Computed values

1. SnPbGe₄ (Imm2, No. 44): PET-OMAD-S (machine-learned potential) bulk modulus B0 49 GPa
2. ZnCdAl₄O₈ (C2/m, No. 12): HISS bulk modulus B0 220 GPa
3. SrGa₄Se₇ (C2/c, No. 15): DFT-PBEsol bulk modulus B0 31 GPa
4. Sn₇C (P-43m, No. 215): DFT (r2SCAN) bulk modulus B0 53 GPa
5. MgAl₂TiO₆ (R-3, No. 148): rigid-ion Morse (force field) bulk modulus B0 159 GPa
6. Zn2Hg2Se2STe (Pm): PET-OMat-S (machine-learned potential) bulk modulus B0 46 GPa
7. CdAl₂SeTe₃ (P1, No. 1): MACE-MPA-0 (machine-learned potential) bulk modulus B0 31 GPa
8. TaTiC₂ (Pmmn, No. 59): DFT-PBEsol bulk modulus B0 303 GPa